DFT results

We ran GW (G₀W₀@PBEsol) on rhombohedral YNaF4 in R-3m (under 7.5 GPa) and found that its calculated direct band gap is 10.91 eV.